Computed values

Crystal; System; Functional; Magnetic moment per atom [μB per atom]
Co2I3Cl; 2D sheet; DFT-PBE; 1.0